First-principles data

Crystal, Space group, Theory, Result
ZnW4B4, "Immm, orthorhombic", PBE, computed band gap 0.0 eV
Mn2HfSi2, "I4/mmm, tetragonal", r²SCAN, energy of formation -0.6 eV per atom
AuKSb, "P63/mmc, hexagonal", r²SCAN+rVV10, bulk modulus 35 GPa
vanadium(IV) bromide (VBr4), "Cmmm, orthorhombic", r²SCAN+rVV10, largest atomic moment 1.12 μB; magnetisation 0.08 T; lead of parallel spins over the best other order 2 meV per magnetic atom